r2SCAN run on O4SnSr2 (P42/ncm) finished: mean atomic volume = 14.9 Å³/atom
r²SCAN+D3 run on Cd2H2O3 (P-3m1) finished: mean atomic volume = 10.9 Å³/atom
r²SCAN+U run on KVF4 (Cmcm) finished: mean atomic volume = 15.3 Å³/atom
r²SCAN+rVV10 run on Cs2SnAs2O6 (P-3m1) finished: mean atomic volume = 17.8 Å³/atom